Simulation summary

r2SCAN meta-GGA gives Na3Co2O6 [Fdd2] a formation energy per atom of -1.32 eV per atom.

HSEsol predicts that Li2AuP [P6_3/mmc] has a net magnetic moment μ of 0.00 μ_B/atom.

HSE06 hybrid DFT gives orthorhombic lithium manganese(III) oxide a net magnetic moment μ of 0.00 μ_B/atom.

r2SCAN meta-GGA gives Y6CoTe2 [Amm2] a volume of 26.9 Å³ per atom.

r2SCAN meta-GGA gives K4Ba2MnSi2 [Amm2] a volume of 49.2 Å³ per atom.

r²SCAN+U gives K3U4O12 [P4mm] a formation energy per atom of -3.17 eV per atom.

r²SCAN+rVV10 predicts that ZrOsSe [F-43m] has a net magnetic moment μ of 0.00 μ_B/atom.

r2SCAN meta-GGA gives Ba3Mo4O13 [I4/mmm] a largest atom-resolved magnetic moment of 0.47 μB, a μ_0M_s of 0.00 T, an abs(P(E_F)) of 0.0 % and a ferromagnetic stabilization energy relative to the lowest competing magnetic order of -28 meV per magnetic atom.

r²SCAN+rVV10 gives KTe [P-62m] a G-modulus of 8 GPa and a Young's modulus (Y) of 20 GPa.

r²SCAN with spin-orbit coupling gives Ba2TeCl3 [I4/mmm] a VB-edge spin splitting Δ_v from r2SCAN of 0.000 meV, a Rashba parameter at the VBM (r2SCAN) of 0.00 eV Å, a r²SCAN spin-splitting energy ΔE at the CBM of 0.000 meV, a r²SCAN conduction-band-edge Rashba constant of 0.00 eV Å and a r2SCAN VBM valley splitting of 0.000 meV.

r2SCAN meta-GGA predicts that BaCd2Zn2 [I4/mmm] has a formation energy per atom of -0.25 eV per atom.

r²SCAN linear response, Monte Carlo gives La3Mn2N5 [Immm] a linear-response Néel temperature T_N of 408 K.